the reaction of adsorbed cyclo[C(CH2CH)CH(O)CHCHCHCH] with adsorbed O to adsorbed cyclo[C(CHCH)CH(O)CHCHCHCH] and OH on Ru(10-11) was studied in rev-vdW-DF2, where its breaking C-H bond distance at the TS equals 1.51 Å, its d(H–O) at the transition state for the incipient bond equals 1.16 Å, its magnitude of the imaginary frequency at the transition state in the rigid-slab approximation equals 1321 cm-1, its net Bader charge of the adsorbate at the transition state equals -1.84 e and its ZPE difference between transition state and initial state equals -0.18 eV.